First-principles data

HfS2 (P-3m1) with Br on 5.56% of the S sites (1.7×10²¹ cm⁻³), bulk layered crystal, periodic array of neutral dopants, at the undoped r2SCAN+rVV10 lattice, site symmetry 3m by r²SCAN+rVV10 (remark: not checked against measurements) -> interatomic distance from Br averaged over its first nearest neighbors (1NN) 2.790 Å, Br off-center displacement 0.18 Å, ⟨d_NN⟩ of the replaced atom in the pure host 2.539 Å